Calculated properties

We ran EAM (force field) on Au5W (P-62m, No. 189) and found that its min. optical phonon freq. at Γ (imag. as negative) is 49.60 1/cm.
When ScSeTe (P-1, No. 2) is calculated with PBEsol, the min. optical phonon freq. at Γ (imag. as negative) is 59.41 1/cm.
When HfZn4GeO8 (C2/m, No. 12) is calculated with SevenNet-l3i5+D3(BJ) (machine-learned potential), the min. optical phonon freq. at Γ (imag. as negative) is 50.28 1/cm.
When Pt2Cu3Ti5 (P3m1, No. 156) is calculated with PET-OMat-S (machine-learned potential), the min. optical phonon freq. at Γ (imag. as negative) is 26.74 1/cm.
When In4HgAs4S (R3m, No. 160) is calculated with PET-OMAD-S (machine-learned potential), the min. optical phonon freq. at Γ (imag. as negative) is 21.66 1/cm.
We ran MACE-MPA-0 (machine-learned potential) on Ta3ZrSi2 (Fmm2, No. 42) and found that its min. optical phonon freq. at Γ (imag. as negative) is 79.64 1/cm.
We ran PET-OMAD-S+D3(BJ) (machine-learned potential) on C4H4N8O2 (P21/c) and found that its min. optical phonon freq. at Γ (imag. as negative) is 51.21 1/cm.
When AgTa5 (C2/m, No. 12) is calculated with PET-OMAD-S (machine-learned potential), the min. optical phonon freq. at Γ (imag. as negative) is 78.84 1/cm.
We ran r2SCAN on VNb2TaN4 (Pmm2, No. 25) (+3% biaxial strain in (001), no Poisson relaxation) and found that its min. optical phonon freq. at Γ (imag. as negative) is 162.0 1/cm.
When Sn2RuZr4Hf2 (Amm2, No. 38) is calculated with MACE-MPA-0 (machine-learned potential) (remark: doubtful: it relaxed to a cell whose proportions differ from the given one's by over 8%), the min. optical phonon freq. at Γ (imag. as negative) is 66.70 1/cm.
We ran rVV10 on C2H2BClF3N (P-1, No. 2) (pressurized to 1 GPa) and found that its min. optical phonon freq. at Γ (imag. as negative) is 48.30 1/cm.
When AgAlP2SeS5 (P1) is calculated with PET-MAD-S 1.6+D3(BJ) (machine-learned potential), the min. optical phonon freq. at Γ (imag. as negative) is 37.75 1/cm.